DFT results

| Compound | Symmetry | Functional | m_e* [m_0] |
|---|---|---|---|
| rhombohedral GdInO3 | No. 167 | PBEsol+SOC | 0.39 |
| trigonal La4Sc2O9 | No. 164 | DFT (PBEsol) | 1.91 |
| Ga4AlSb4As | I-4m2 | r2SCAN meta-GGA | 0.04 |
| LiNaAg2I4 | I-42m | DFT (PBEsol) | 0.25 |
| tetragonal Ag2SI4 | No. 87 | r2SCAN+D3(BJ)-ATM | 0.61 |
| tetragonal Sr2PtH4 | No. 139 | DFT (PBEsol) | 0.38 |
| RbKNaSb | P63mc | rSCAN | 0.15 |
| monoclinic CaTi2O5 | No. 5 | r2SCAN meta-GGA | 1.16 |